Calculated properties

We ran LAK on r2SCAN geometries on an O atom (bonded to 1 In, 1 Ga and 1 Zn; 2.62 Å from the defect) at an O vacancy holding one H (charge -1; as H on metal; the missing O was bonded to 2 Ga and 1 Zn; nearest metals In at 2.0 Å, In at 2.1 Å, In at 2.4 Å, Ga at 2.8 Å and Ga at 3.5 Å) in InGaZnO4 (amorphous) (remark: such values missed their lab check; a learned potential made the glass; it may ionize in a larger cell; metals trap two of the electrons, and in HSE06 such forms are almost never as stable as charge +1) and found that its C_Q (e²qQ/h) of ¹⁷O is 5.79 MHz.